DFT results

Compound  Symmetry  System  Theory  Remark  Result  observed
YZrPSe  R3m, No. 160  -  rev-vdW-DF2  -  volume 21.3 Å³/atom  -
anatase HfO2  I41/amd  -2% uniaxial strain along [001]  GGA-PBEsol  -  lowest optical phonon at the zone centre (negative if imaginary) 117.2 cm⁻¹; mean lattice thermal conductivity at 300 K 18.19 W/(m K); lattice thermal conductivity across the c axis at 300 K 22.66 W/(m K); lattice thermal conductivity along the c axis at 300 K 9.263 W/(m K); mean lattice thermal conductivity at 300 K with a single isotope of each element 18.27 W/(m K)  unstrained HfO2 (monoclinic, P21/c): thermal conductivity = 1.14 W/(m K); unstrained HfO2 (phase not stated): thermal conductivity = 1.14 W/(m K) (298 to 698 K)
Na2CuTaS4  I-42m, No. 121  -  mBJ  doubtful  electron effective mass 0.87 m_e  -
davemaoite (calcium metasilicate)  Pm-3m, No. 221  -  WC  -  calculated band gap 3.92 eV  -
CuPt-ordered Ga2PAs  -  (0001) in-plane biaxial strain of +0.5%  GGA-PBEsol  -  volume 21.5 Å³/atom  -
TaW2  Fd-3m, No. 227  -  GGA-PBEsol  -  electron-phonon coupling constant λ 1.009; electrons' mean free path at 300 K 2.143 nm  -
argyrodite Li6PO5Cl  -  -  SOGGA  -  static dielectric constant 41.9  -
Pt10GaSn  P-1, No. 2  -  WC  -  calculated band gap 0.00 eV  -
PdPt5  C2/m, No. 12  -  GGA-PBEsol  -  volume 14.9 Å³/atom  -
vacancy-ordered double perovskite rubidium hexachlorotitanate  Fm-3m, No. 225  -  HSE  -  calculated smallest direct gap 3.617 eV  -
Be2HgZnSe4  Cm, No. 8  +5.4% [100]/[010] shear strain  GGA-PBEsol  -  lowest optical phonon at the zone centre (negative if imaginary) 27.79 cm⁻¹  -
Ti2Zn2NiCuAl2  P-4m2, No. 115  -  MS-PBEl  -  density of states within about 0.2 eV of the Fermi level 0.466 states/eV per atom  -
MgTaRuIr  F-43m  -  mTASK  doubtful: the gap is so narrow that the bands may be crossed or inverted  calculated band gap 0.12 eV  -
Na4ZnAs2  R-3m, No. 166  -  PET-MAD-S 1.6 (machine-learned potential)  -  elastic constant C44 2.31 GPa; Poisson's ratio (Hill average) 0.334; longitudinal speed of sound in a polycrystal 3.567 km/s; transverse speed of sound in a polycrystal 1.783 km/s; elastic Debye temperature 200.0 K  -
Cu2ZnSiS2Te2  C2  +1.5% biaxial strain in the (001) plane  DD-r²SCANH  -  calculated smallest direct gap 1.805 eV  -
magnesium pyrovanadate (Mg2V2O7)  C2/m, No. 12  -  GGA-PBEsol  doubtful: the cells may differ in a second way, such as a distortion that only some of them made, so their differences needn't come from the stated change  calculated band gap 2.48 eV  -
MgCdS2  Cm, No. 8  -  HSE  -  volume 24.0 Å³/atom  -
CdLa2PbO6  R3, No. 146  -  r²SCAN  -  volume 15.3 Å³/atom  -
AgNiP  F-43m  -  r²SCAN  -  density 7.302 g/cm³; mean distance to the nearest neighbour 2.443 Å; lattice constant a 5.643 Å; mean distance from the Ag site to its 4 nearest neighbours 2.443 Å  -
HfPb2GeO8  Immm, No. 71  in the HfSn2GeO8 lattice  GGA-PBEsol  -  calculated smallest direct gap 0.832 eV  -
H2Hg2O3  P-3m1  -  BEEF-vdW  -  lowest optical phonon at the zone centre (negative if imaginary) -146.8 cm⁻¹  -
Mg3BN3  P63/mmc  -2% biaxial strain in the (0001) plane  HSE  -  calculated smallest direct gap 2.842 eV; energy relative to the unstrained cell 7.706 meV/atom; mean in-plane stress, positive in tension -5.077 GPa  -
In2CO  P-4m2  -  r²SCAN  -  density 6.561 g/cm³; mean distance to the nearest neighbour 2.185 Å; lattice constant a 3.741 Å; lattice constant c 4.660 Å; mean distance from the In site to its 4 nearest neighbours 2.204 Å  -
Ge7C  Pm, No. 6  -  GGA-PBEsol  -  bulk modulus 80 GPa  -